## B2 cobalt aluminide, -0.5% biaxial strain parallel to (001)
r²SCAN results
ρ0λ within the basal plane: 20.41 10⁻¹⁶ Ω m²
product of resistivity and electron mean free path along the c direction: 18.61 10⁻¹⁶ Ω m²
total energy per atom referenced to zero strain: 0.700 meV atom⁻¹
mean biaxial stress (tension positive): -1.884 GPa

## Pt [Fm-3m], +1.5% biaxial strain in the (001) plane
PBEsol results
ρ0λ within the basal plane: 3.540 10⁻¹⁶ Ω m²
product of resistivity and electron mean free path along the c direction: 3.443 10⁻¹⁶ Ω m²
total energy per atom referenced to zero strain: 4.074 meV atom⁻¹
mean biaxial stress (tension positive): 3.013 GPa

## trigonal NiCuGa [P3m1, trigonal], in the NiCuAl lattice
PBEsol results
ρ0λ within the basal plane: 8.248 10⁻¹⁶ Ω m²
product of resistivity and electron mean free path along the c direction: 8.836 10⁻¹⁶ Ω m²

## D022 titanium trialuminide
r²SCAN results
ρ0λ within the basal plane: 13.98 10⁻¹⁶ Ω m²
product of resistivity and electron mean free path along the c direction: 14.99 10⁻¹⁶ Ω m²

## hcp Re [P63/mmc], -1.2% biaxial strain in the (0001) plane
PBEsol results
ρ0λ within the basal plane: 6.753 10⁻¹⁶ Ω m²
product of resistivity and electron mean free path along the c direction: 4.361 10⁻¹⁶ Ω m²
total energy per atom referenced to zero strain: 11.04 meV atom⁻¹
mean biaxial stress (tension positive): -10.52 GPa

## rock-salt titanium nitride [Fm-3m, cubic], +1.2% [001] uniaxial strain
r²SCAN results
ρ0λ within the basal plane: 5.974 10⁻¹⁶ Ω m²
product of resistivity and electron mean free path along the c direction: 6.056 10⁻¹⁶ Ω m²
total energy per atom referenced to zero strain: 2.444 meV atom⁻¹
uniaxial stress σ (positive in tension): 6.629 GPa

## hexagonal NbVC2 [P-6m2, hexagonal]
PBEsol results
ρ0λ within the basal plane: 10.65 10⁻¹⁶ Ω m²
product of resistivity and electron mean free path along the c direction: 5.631 10⁻¹⁶ Ω m²

## trigonal AgAl [P3m1, trigonal]
r²SCAN results
ρ0λ within the basal plane: 11.81 10⁻¹⁶ Ω m²
product of resistivity and electron mean free path along the c direction: 13.80 10⁻¹⁶ Ω m²

## hexagonal W2VN3 [P-6m2, hexagonal]
PBEsol results
ρ0λ within the basal plane: 7.466 10⁻¹⁶ Ω m²
product of resistivity and electron mean free path along the c direction: 7.258 10⁻¹⁶ Ω m²
isotropic Poisson ratio (VRH): 0.260
speed of sound (longitudinal, polycrystalline): 7.114 km s⁻¹
polycrystalline shear wave velocity: 4.052 km s⁻¹
Debye characteristic temperature from elastic data: 632.4 K

## trigonal Hf2ZrC2N [P3m1, trigonal]
PBEsol results
ρ0λ within the basal plane: 13.28 10⁻¹⁶ Ω m²
product of resistivity and electron mean free path along the c direction: 22.02 10⁻¹⁶ Ω m²
isotropic Poisson ratio (VRH): 0.195
speed of sound (longitudinal, polycrystalline): 6.812 km s⁻¹
polycrystalline shear wave velocity: 4.194 km s⁻¹
Debye characteristic temperature from elastic data: 599.5 K

## alpha-titanium [P63/mmc, hexagonal]
PBEsol results
ρ0λ within the basal plane: 12.35 10⁻¹⁶ Ω m²
product of resistivity and electron mean free path along the c direction: 9.785 10⁻¹⁶ Ω m²

## cubic niobium carbide, +0.75% [001] uniaxial strain
LDA results
ρ0λ within the basal plane: 7.039 10⁻¹⁶ Ω m²
product of resistivity and electron mean free path along the c direction: 7.055 10⁻¹⁶ Ω m²
total energy per atom referenced to zero strain: 1.242 meV atom⁻¹
uniaxial stress σ (positive in tension): 5.079 GPa